Calculated properties

Ru on the Si site at the (114)[1-10] symmetric tilt grain boundary in C11b MoSi2, one solute atom per 0.81 nm² by r2SCAN (remark: not checked against measurements; may not be fully relaxed) => segregation energy from a substitutional site in bulk MoSi2 (negative if bound) (most stable site) -4.06 eV
S substituting for Si at the coincidence interface of tetragonal MoSi2(110) with bcc Ta(110), one solute atom per 1.06 nm², matched at 3:7 surface cells, rotated by 24.7°, Ta strained by 1.4% and -3.1% by PBEsol (remark: not checked against measurements; an idealized interface, with no sites tried inside the Ta) => segregation energy from a substitutional site in bulk MoSi2 (negative if bound) (most stable site) -0.99 eV
Al substituting for Mo at the coincidence interface of tetragonal MoSi2(110) with O-terminated α-quartz SiO2(0001), one solute atom per 1.59 nm², matched at 9:7 surface cells, rotated by 19°, SiO2 strained by 4.4% and 4% by PBEsol (remark: not checked against measurements; an idealized interface, with no sites tried inside the SiO2; the partner has distorted) => segregation energy from a substitutional site in bulk MoSi2 (negative if bound) (most stable site) -4.41 eV
silicon on Mo sites in the tetragonal MoSi2(110) / Ta-terminated WC-type TaN(0001) coincidence interface, substituting for Mo 1.0 Å from the interface plane, one antisite atom per 0.71 nm², matched at 4:9 surface cells, rotated by 0.1°, TaN strained by 2.8% and 2.5% by r2SCAN (remark: not checked against measurements; an idealized interface, with no sites tried inside the TaN) => segregation energy from a substitutional site in bulk MoSi2 (negative if bound) -1.98 eV